When a Si dangling bond back-bonded to three Si atoms near the HfSiO4/Si(001) interface (0.6 Å into the Si from interface 1, the upper (001) face of Si against HfSiO4, total charge 0, reaction: Si-H + H′2 → Si-H′ + HH′) is calculated with HSE06 (remark: one path at one site in one model; this method missed its lab check), the initial-state energy relative to the isolated neutral passivated site and gas-phase H2 is 0.20 eV, the transition-state energy relative to the isolated neutral passivated site and gas-phase H2 is 1.78 eV and the energy of the final configuration relative to an isolated uncharged passivated centre and one H2 molecule in vacuum is 0.20 eV.
We ran r²SCAN on an N dangling bond (backed by three Ga) near the interface of SiO2 on the polar faces of GaN (0.9 Å into the GaN from interface 2, the N face, (000-1), of GaN against SiO2, total charge 0, reaction: N-H + H′2 → N-H′ + HH′) (remark: one path at one site in one model; not checked against measurements) and found that its initial-state energy relative to the isolated neutral passivated site and gas-phase H2 is -0.01 eV, its transition-state energy relative to the isolated neutral passivated site and gas-phase H2 is 2.43 eV and its energy of the final configuration relative to an isolated uncharged passivated centre and one H2 molecule in vacuum is -0.01 eV.
We ran r²SCAN+rVV10 on an O dangling bond (backed by three Hf) near the interface of amorphous HfO2 on monolayer MoS2 (1.4 Å into the amorphous HfO2 from interface 2, total charge 0, reaction: O-H + H′2 → O-H′ + HH′) (remark: one path at one site in one model; not checked against measurements) and found that its initial-state energy relative to the isolated neutral passivated site and gas-phase H2 is 0.33 eV and its energy of the final configuration relative to an isolated uncharged passivated centre and one H2 molecule in vacuum is 0.33 eV.
We ran RPBE on a Ge DB (Ge_2Si back-bonded) near SiO2/relaxed Si0.25Ge0.75(001) (0.5 Å into the Si0.25Ge0.75 from interface 2, total charge 0, reaction: Ge-H + H′2 → Ge-H′ + HH′) (remark: one path at one site in one model; the same calculation in HSE06 missed its lab check) and found that its initial-state energy relative to the isolated neutral passivated site and gas-phase H2 is 0.24 eV, its transition-state energy relative to the isolated neutral passivated site and gas-phase H2 is 3.07 eV and its energy of the final configuration relative to an isolated uncharged passivated centre and one H2 molecule in vacuum is 1.05 eV.